Computed values

formula  symmetry  case  theory  result
Fe₁₁O₁₂  P1̄  -  two-component LDA  positron lifetime in the perfect crystal 167 ps
Sn₂Gd₂O₇  Fd3̄m  -  two-component LDA  positron lifetime in the perfect crystal 153.1 ps
CuScSe2  C2/m  -  r2SCAN, with the LDA for the positron  positron lifetime in the perfect crystal 229 ps
Zn₅Ir₃  Cmmm  vacancy: Ir1  r2SCAN, with the LDA for the positron  positron lifetime in the perfect crystal 113 ps
Nb₂SrO₄  Pbcm  -  r2SCAN, with the LDA for the positron  positron lifetime in the perfect crystal 184 ps
AlFeSi  I4mm  -  r2SCAN, with the LDA for the positron  positron lifetime in the perfect crystal 113.6 ps
Ni₇CoSi₈  P1̄  -  r2SCAN, with the LDA for the positron  positron lifetime in the perfect crystal 116 ps
VTiC  I4̄2d  -  r2SCAN, with the LDA for the positron  positron lifetime in the perfect crystal 133 ps
ZrMgN₂  I4₁/amd  vacancy: N  r2SCAN, with the LDA for the positron  positron lifetime in the perfect crystal 129 ps; share of the positron within 2 Å of the missing N 23 %
gamma-Ni₂SiO₄  -  -  r2SCAN, with the LDA for the positron  positron lifetime in the perfect crystal 123.1 ps
PdZr₃C  Cmcm  -  r2SCAN, with the LDA for the positron  positron lifetime in the perfect crystal 142 ps
ordered Ba₀.₅Sr₀.₅Fe₂O₄  P3̄1m  -  r2SCAN, with the LDA for the positron  positron lifetime in the perfect crystal 198 ps